wurtzite CoO(0001) with 5.7 bridging OH per nm² (a model of cobalt's native oxide), carrying the product of MoO2Cl2 → MoO2Cl* + Cl*, reaction MoO2Cl* + H2 → MoHO2* + HCl, at a gas pressure of 10 Pa, in a 1.40 nm² simulation cell by transition-state theory on rev-vdW-DF2//r2SCAN+rVV10 (remark: not checked against measurements; this method nearly closes the oxide's gap) => Arrhenius activation energy of the surface reaction starting from the adsorbed state at 250 °C 1.22 eV, log10[k(250 °C)/s⁻¹] for the adsorbed precursor state reacting -1.6, log10 of the back-reaction rate constant in s⁻¹ at 250 °C 11.0, log10 of the reaction probability at 250 °C -14.7
clean Cu(111), reaction Ru(chd)(CO)3 → Ru(CO)3* + chd* (Ru(chd)(CO)3 = tricarbonyl(1,3-cyclohexadiene)ruthenium) at a full inhibitor layer of acetylacetone (enol) (bound by Hacac → C5H7O2* + ½ H2; 2.7 per nm²), at a gas pressure of 10 Pa, in a 1.48 nm² simulation cell by transition-state theory on optB88-vdW//r2SCAN+rVV10 (remark: not checked against measurements; from a constrained structure, not a true saddle; the inhibitors move aside, over an unknown barrier; with estimated vibrations) => Arrhenius activation energy of the surface reaction starting from the adsorbed state at 250 °C 0.80 eV, log10[k(250 °C)/s⁻¹] for the adsorbed precursor state reacting 6.3, log10 of the back-reaction rate constant in s⁻¹ at 250 °C 2.3, log10 of the one-way (forward) rate per site in s⁻¹ at 250 °C, with no reverse reaction -3.9
unpassivated a-Al2O3 slab without adsorbates, reaction [C6H6N]* + Ru(tmm)(CO)3 → [C6H6N]Ru(tmm)(CO)2* + CO (Ru(tmm)(CO)3 = tricarbonyl(trimethylenemethane)ruthenium) at a full inhibitor layer of aniline (bound by aniline → C6H6N* + H*; 2.7 per nm²), at a gas pressure of 10 Pa, in a 1.11 nm² simulation cell by transition-state theory on optB88-vdW//r2SCAN+rVV10 (remark: not checked against measurements; an unconfirmed saddle; one patch of a glass that a learned potential made; with estimated vibrations) => Arrhenius activation energy of the surface reaction starting from the adsorbed state at 250 °C 2.14 eV, log10[k(250 °C)/s⁻¹] for the adsorbed precursor state reacting -6.5, log10 of the back-reaction rate constant in s⁻¹ at 250 °C 7.6, log10 of the reaction probability at 250 °C -13.3
clean Co(0001), reaction [C4H9O3P]H* + Hf(NMe2)4 → [C4H9O3P]Hf(NMe2)3* + HNMe2 (Hf(NMe2)4 = tetrakis(dimethylamido)hafnium) at a full inhibitor layer of butylphosphonic acid (bound by BuPO3H2 → PC4H10O3* + ½ H2; 5.4 per nm²), less one molecule per cell,, at a gas pressure of 10 Pa, in a 1.47 nm² simulation cell by transition-state theory on optB88-vdW//r2SCAN+rVV10 (remark: not checked against measurements; an unconfirmed saddle; with estimated vibrations) => Arrhenius activation energy of the surface reaction starting from the adsorbed state at 250 °C 1.84 eV, log10[k(250 °C)/s⁻¹] for the adsorbed precursor state reacting -7.8, log10 of the reaction probability at 250 °C -19.0